Calculated properties

Q: What does DFT-r2SCAN give for AgCu₅Zn₄ (space group P4/mmm, #123)?
A: The lattice constant a is 2.955 Å, the lattice constant c is 14.68 Å, the density is 8.899 g/cm³, the mean distance to the nearest neighbour is 2.532 Å and the shortest distance between two atoms is 2.500 Å.

Q: What does DFT-HSE06 give for Na₂CdSiSe₄ (space group I4̄, #82)?
A: The lattice constant a is 6.594 Å and the lattice constant c is 10.38 Å.

Q: What does DFT-PBEsol give for Be substituting for Ge in Fe3Ge (space group Pm-3m) (1 in 8)?
A: The lattice constant a is 3.572 Å, the mean distance from the doped site to its 12 nearest neighbours is 2.483 Å and the change in volume per atom is -0.989 %.

Task: estimate the DFT-r2SCAN result for a chromium-on-niobium substitution in HfNb₂AlC₂ (space group P6₃/mmc, #194) (dopant: Cr, 8.33%).
Answer: lattice constant a 3.162 Å, lattice constant c 19.11 Å, mean distance from the doped site to its 3 nearest neighbours 2.117 Å and change in volume per atom -0.740 %

Q: What does DFT-r2SCAN give for a 2D sheet of CdPSe₂S?
A: The lattice constant a is 6.397 Å, the lattice constant b is 11.30 Å and the height between the outermost atoms is 3.580 Å.

Q: What does DFT-HSE06 give for a niobium-on-aluminum substitution (6-fold site) in theta-aluminum(III) oxide (1 of 12 replaced)?
A: The lattice constant a is 11.94 Å, the lattice constant b is 2.961 Å, the lattice constant c is 5.655 Å, the mean distance from the doped site to its 6 nearest neighbours is 2.122 Å and the change in volume per atom is 3.920 %.

Task: estimate the DFT-r2SCAN result for Fr₂AgAsBr₆ (space group Fm3̄m, #225).
Answer: lattice constant a 11.03 Å

Q: What does DFT-HSE06 give for a nitrogen-on-oxygen substitution (site 3 of 3) in Na₂TeO₃ (sodium tellurate(IV)) (space group P2₁/c, #14) (1 of 24 replaced)?
A: The lattice constant a is 4.973 Å, the lattice constant b is 10.33 Å, the lattice constant c is 6.896 Å, the mean distance from the doped site to its nearest neighbour is 1.949 Å and the change in volume per atom is 0.612 %.

Task: estimate the DFT-r2SCAN result for W substituting for Ta in Ta4AlSi (space group P4/mcc) (1 in 16).
Answer: lattice constant a 6.231 Å, lattice constant c 5.083 Å, mean distance from the doped site to its 5 nearest neighbours 2.661 Å and change in volume per atom -0.681 %

Q: What does DFT-r2SCAN give for Zr substituting for Ta (site 3 of 3) in Ta5W3 (space group P4/mmm) (1 in 20)?
A: The lattice constant a is 3.249 Å, the lattice constant c is 13.05 Å, the mean distance from the doped site to its 14 nearest neighbours is 3.036 Å and the change in volume per atom is 0.672 %.

Task: estimate the DFT-r2SCAN result for Hf₂BTe (space group R3̄m, #166).
Answer: lattice constant a 3.626 Å and lattice constant c 19.93 Å

Task: estimate the DFT-r2SCAN result for Nb substituting for W in ZnWF6 (space group R-3) (1 in 4).
Answer: lattice constant a 5.040 Å, lattice constant c 14.20 Å, mean distance from the doped site to its 6 nearest neighbours 1.973 Å and change in volume per atom 0.961 %

Q: What does DFT-r2SCAN give for a lead-on-gallium substitution (site 3 of 5) in Rh₃Ga₅ (space group P1̄, #2) (1 of 20 replaced)?
A: The lattice constant a is 5.029 Å, the lattice constant b is 6.682 Å, the lattice constant c is 7.934 Å, the mean distance from the doped site to its 8 nearest neighbours is 2.778 Å and the change in volume per atom is 2.241 %.

Task: estimate the DFT-HSE06 result for a tin-on-magnesium substitution in wurtzite magnesium telluride (space group P6₃mc, #186) (1 of 24 replaced).
Answer: lattice constant a 4.608 Å, lattice constant c 7.437 Å, mean distance from the doped site to its 4 nearest neighbours 3.068 Å and change in volume per atom 1.250 %

Q: What does DFT-r2SCAN give for ordered Ta₀.₅Nb₀.₅Mo (space group P4/mmm, #123)?
A: The lattice constant a is 3.216 Å, the lattice constant c is 6.436 Å, the density is 11.62 g/cm³, the mean distance to the nearest neighbour is 2.785 Å and the shortest distance between two atoms is 2.785 Å.

Q: What does DFT-r2SCAN give for TaWCN (space group P6̄m2, #187)?
A: The lattice constant a is 2.932 Å, the lattice constant c is 11.48 Å, the density is 15.19 g/cm³, the mean distance to the nearest neighbour is 2.189 Å and the shortest distance between two atoms is 2.160 Å.

Task: estimate the DFT-r2SCAN result for Al substituting for In (next to 2 P and 2 Sb) in In5PAs2Sb2 (space group Imm2) (10% Al).
Answer: lattice constant a 4.379 Å, lattice constant b 21.94 Å, lattice constant c 6.200 Å, mean distance from the doped site to its 4 nearest neighbours 2.559 Å and change in volume per atom -2.121 %

Task: estimate the DFT-r2SCAN result for W substituting for V (site 1 of 4) in CaV4O10 (space group Pm) (1 in 8).
Answer: lattice constant a 4.661 Å, lattice constant b 3.629 Å, lattice constant c 11.43 Å, mean distance from the doped site to its nearest neighbour 1.697 Å and change in volume per atom 0.529 %

Q: What does DFT-PBEsol give for a cobalt-on-iron substitution (next to 4 Fe, 3 Ni and 5 Pt) in Fe₅Pt₄Ni₄ (space group P1̄, #2) (1 of 10 replaced)?
A: The lattice constant a is 3.635 Å, the lattice constant b is 6.892 Å, the lattice constant c is 6.888 Å, the mean distance from the doped site to its 12 nearest neighbours is 2.592 Å and the change in volume per atom is -0.397 %.

Task: estimate the DFT-r2SCAN result for a bismuth-on-titanium substitution in MoSi2-type Ti₂Pd (dopant: Bi, 25%).
Answer: lattice constant a 2.967 Å, lattice constant c 11.78 Å, mean distance from the doped site to its 14 nearest neighbours 3.072 Å and change in volume per atom 8.516 %

Q: What does DFT-PBEsol give for a copper-on-palladium substitution (site 3 of 5) in MnPd₁₄Au (space group P4/mmm, #123) (1 of 28 replaced)?
A: The lattice constant a is 5.487 Å, the lattice constant c is 7.750 Å, the mean distance from the doped site to its 12 nearest neighbours is 2.717 Å and the change in volume per atom is -0.558 %.

Q: What does DFT-r2SCAN give for Sb substituting for Ge (site 1 of 5) in Ge5Si7 (space group Pm) (1 in 10)?
A: The lattice constant a is 5.549 Å, the lattice constant b is 3.951 Å, the lattice constant c is 11.79 Å, the mean distance from the doped site to its 4 nearest neighbours is 2.602 Å and the change in volume per atom is 1.735 %.

Q: What does DFT-r2SCAN give for a chlorine-on-phosphorus substitution in V₃P (space group Pm3̄n, #223) (1 of 8 replaced)?
A: The lattice constant a is 4.601 Å, the mean distance from the doped site to its 12 nearest neighbours is 2.600 Å and the change in volume per atom is 0.114 %.

Task: estimate the DFT-r2SCAN result for a thallium-on-aluminum substitution (4-fold site) in La₂Pd₄ZnAl₃ (space group C222, #21) (1 of 9 replaced).
Answer: lattice constant a 6.092 Å, lattice constant b 6.498 Å, lattice constant c 10.09 Å, mean distance from the doped site to its 4 nearest neighbours 2.777 Å and change in volume per atom 1.507 %

Q: What does DFT-r2SCAN give for SrCa₂Pd₂ (space group P4/mbm, #127)?
A: The lattice constant a is 8.012 Å, the lattice constant c is 4.166 Å, the density is 4.727 g/cm³, the mean distance to the nearest neighbour is 3.001 Å and the shortest distance between two atoms is 2.844 Å.

Task: estimate the DFT-r2SCAN result for Mo substituting for Mn in MnFe2Cd (space group P4/mmm) (1 in 8).
Answer: lattice constant a 3.857 Å, lattice constant c 3.975 Å, mean distance from the doped site to its 12 nearest neighbours 2.759 Å and change in volume per atom 0.654 %

Task: estimate the DFT-r2SCAN result for Mg₄La₂AuAg (space group Amm2, #38).
Answer: lattice constant a 8.189 Å, lattice constant b 4.623 Å, lattice constant c 10.56 Å, density 5.646 g/cm³, mean distance to the nearest neighbour 2.865 Å and shortest distance between two atoms 2.789 Å

Task: estimate the DFT-r2SCAN result for Lu₂AuCu (space group Pmc2₁, #26).
Answer: lattice constant a 4.506 Å, lattice constant b 5.396 Å, lattice constant c 6.968 Å, density 11.97 g/cm³, mean distance to the nearest neighbour 2.825 Å and mean distance from Au to its 9 nearest neighbours 2.904 Å

Task: estimate the DFT-PBEsol result for a hafnium-on-gadolinium substitution in GdNiGa₄ (space group P2₁/m, #11) (1 of 4 replaced).
Answer: lattice constant a 4.016 Å, lattice constant b 6.476 Å, lattice constant c 7.781 Å, mean distance from the doped site to its 17 nearest neighbours 3.142 Å and change in volume per atom -1.994 %

Task: estimate the DFT-HSE06 result for a bromine-on-chlorine substitution in cubic perovskite thallium manganese trichloride (space group Pm3̄m, #221) (1 of 18 replaced).
Answer: lattice constant a 5.069 Å, mean distance from the doped site to its 2 nearest neighbours 2.643 Å and change in volume per atom 1.006 %

Q: What does DFT-r2SCAN give for an iridium-on-cobalt substitution in Co₄InO₈ (space group F4̄3m, #216) (1 of 8 replaced)?
A: The lattice constant a is 8.231 Å, the mean distance from the doped site to its 6 nearest neighbours is 2.007 Å and the change in volume per atom is 3.040 %.

Q: What does DFT-r2SCAN give for Cl substituting for P (3-fold site) in Y2Ni12P7 (space group P-6) (1 in 14)?
A: The lattice constant a is 9.051 Å, the lattice constant c is 3.682 Å, the mean distance from the doped site to its 3 nearest neighbours is 2.431 Å and the change in volume per atom is 1.964 %.